| compound | space group | functional | result |
|---|---|---|---|
| lanthanum copper sulfide (LaCuS$_{3}$) | R$\bar{3}$c | MACE-MPA-0 (machine-learned potential) | C44 11.76 GPa; highest Gamma-point phonon wavenumber of the calculated cell 295.9 cm-1; Poisson's ratio (Voigt–Reuss–Hill average) 0.434; longitudinal wave velocity of the polycrystalline aggregate 4.610 km/s; transverse acoustic velocity v$_{T}$ in polycrystalline form 1.578 km/s; Debye temperature derived from elastic moduli 198.1 K |
| magnesium copper oxide (Mg$_{4}$CuO$_{5}$) | I4/m | MACE-MPA-0 (machine-learned potential) | C44 111.3 GPa; Poisson's ratio (Voigt–Reuss–Hill average) 0.281; longitudinal wave velocity of the polycrystalline aggregate 7.963 km/s; transverse acoustic velocity v$_{T}$ in polycrystalline form 4.396 km/s; Debye temperature derived from elastic moduli 685.0 K |